DFT results

When a vacancy of Si in α-quartz SiO2 [P3221] (charge -3, spin 1/2, about C1 symmetry, nucleus: Si with 4 O at 1.57 to 1.66 Å, 3.75 Å from the atom with the most spin) is calculated with PBEsol on HSE06 geometries (remark: HSE06, which gave the structure, may spread the hole too far; the isotropic part lacks core polarization), the A_iso(²⁹Si) is -29.2 MHz and the anisotropic ²⁹Si hyperfine constant b (A∥ = a + 2b) is -4.98 MHz.